Crystal & Space group & Case & Functional & Remark & Result \\
\hline
hexagonal boron nitride & - & nitrogen vacancy defect next to a hydrogen interstitial, at the measured lattice, charge -1, spin 1/2, about Cs symmetry, nucleus: B with 2 N at 1.48 to 1.58 Å and 1 B at 1.86 Å, with the most spin, mean of 2 alike & PBEsol on HSE06 geometries & - & isotropic component of the boron-11 hyperfine interaction 14.3 MHz; A_dip(¹¹B) (A∥ = A_iso + 2A_dip) 18.1 MHz; e²qQ/h for ¹¹B 1.96 MHz; N↑ − N↓ in the atom's Voronoi cell 0.278 electrons \\
gallium mononitride & - & boron dopant on a gallium site next to a nitrogen self-interstitial, charge +2, spin 1/2, about Cs symmetry, nucleus: B with 3 N at 1.45 to 1.47 Å, part of the defect, 1.45 Å from the atom with the most spin & PBEsol on HSE06 geometries & - & isotropic component of the boron-11 hyperfine interaction -13.9 MHz; A_dip(¹¹B) (A∥ = A_iso + 2A_dip) 2.20 MHz; e²qQ/h for ¹¹B 3.85 MHz; N↑ − N↓ in the atom's Voronoi cell -0.003 electrons \\
elemental silicon & - & boron-vacancy complex, charge -1, spin 1, about C3v symmetry, nucleus: B with 3 Si at 2.04 Å, part of the defect, 4.16 Å from the atom with the most spin & PBEsol on HSE06 geometries & - & isotropic component of the boron-11 hyperfine interaction -0.27 MHz; A_dip(¹¹B) (A∥ = A_iso + 2A_dip) -0.27 MHz; e²qQ/h for ¹¹B 3.57 MHz; N↑ − N↓ in the atom's Voronoi cell 0.006 electrons \\
4H-carborundum & P6₃mc, #186 & boron dopant on a silicon site next to a boron dopant on a silicon site, 4H polytype, charge -1, spin 1/2, on the hexagonal site of Si and the hexagonal site of Si, about C1 symmetry, nucleus: B with 3 C at 1.65 to 1.66 Å, part of the defect, 2.5 Å from the atom with the most spin & DFT-HSE06 & in a test radical the isotropic part was over 25% off the all-electron value & isotropic component of the boron-11 hyperfine interaction -3.70 MHz; A_dip(¹¹B) (A∥ = A_iso + 2A_dip) 3.18 MHz \\